Computed values

Nb₂Li₂Se₃O in P3m1, no. 156 was studied in MACE-MPA-0 (machine-learned potential) (remark: without LO-TO splitting), where its highest optical phonon frequency at Γ equals 419 cm-1.
rock-salt BaO in Fm3̄m, no. 225 (-0.5% equibiaxial strain in (110)) was studied in HSE, where its average volume per atom equals 21.0 Å3/atom.
Within MACE-MPA-0 (machine-learned potential), ZrRhPdAu in Pmmm (remark: without LO-TO splitting) is found to have a highest optical phonon frequency at Γ of 187 cm-1.
ordered Cd₀.₈Hg₀.₂S in I4̄m2, no. 119 was studied in HSE, where its calculated Eg equals 1.70 eV.
Ga₅PAs₂Sb₂ in Imm2, no. 44 was studied in HSE, where its calculated minimum direct energy gap equals 0.816 eV.
Within HSE, RhIrRuW in Pmmm, no. 47 is found to have a density of electronic states g(E) within roughly 0.2 eV on either side of the Fermi level of 0.306 states/eV per atom, a mean Fermi velocity ⟨vF⟩ of 7.315 10⁵ m/s, a shear modulus (VRH average) of 237.8 GPa, a Young's modulus (Voigt–Reuss–Hill average) of 585.4 GPa, a νH of 0.231 and a vL (polycrystal) of 6.282 km/s.
Within r2SCAN+D3(BJ), Zn₄S₂SeTe in Pm, no. 6 (+0.8% uniaxial strain parallel to [100]) is found to have an average high-frequency dielectric constant of 6.261 and a long-wavelength refractive index n∞ averaged over polarisation directions of 2.502.
Within MACE-MPA-0 (machine-learned potential), Zn₄Mo in Im3̄m, no. 229 is found to have a lowest zone-centre optic mode frequency (negative when imaginary) of 28.26 cm-1.
VO₂(R) (pressure: 4.5 GPa) was studied in GGA-PBEsol, where its net spin moment equals 0.33 μB/atom.
Within r²SCAN, Ba7CaO8 in P-6m2 is found to have a ΔHf of -2.79 eV atom⁻¹.
Al₃NiCo₂ in C2/m, no. 12 (-1.5% equibiaxial strain in (001)) was studied in r²SCAN, where its lowest zone-centre optic mode frequency (negative when imaginary) equals 178.8 cm-1.
half-Heusler PdYSb in F4̄3m, no. 216 (-1.2% equibiaxial strain in (001)) was studied in MS1, where its strain energy per atom equals 3.789 meV/atom and its average in-plane stress (tensile positive) equals -2.167 GPa.
YAgS2 in Pmm2 was studied in GGA-PBEsol, where its Debye characteristic temperature from elastic data equals 284.0 K and its mean Fermi velocity ⟨vF⟩ equals 3.186 10⁵ m/s.
Within GGA-PBEsol, CdO in F-43m is found to have a shear modulus (VRH average) of 15.71 GPa, a Young's modulus (Voigt–Reuss–Hill average) of 44.89 GPa, a C11 of 113.9 GPa, a C12 of 100.9 GPa, a C44 of 27.96 GPa and a νH of 0.429.
Within HSEsol+SOC, Ag₅Pt₂ in C2/m, no. 12 is found to have a density of electronic states g(E) within roughly 0.2 eV on either side of the Fermi level of 0.231 states/eV per atom.
ordered Cd₀.₂₅Hg₀.₇₅O in Pm, no. 6 was studied in rVV10, where its me* equals 1.08 m0.